Crystal; Space group; Functional; Remark; Energy of mixing from ScNbSi and LuNbSi in the P4/nmm structure [meV/atom]
LuSc3Nb4Si4; I4mm; DFT (PBEsol); doubtful: the cell and its end members may not have kept one structure; 3.093
Lu3ScNb4Si4; I4mm; HSE06 hybrid DFT; doubtful: it includes the strain energy of another functional's geometry; 4.116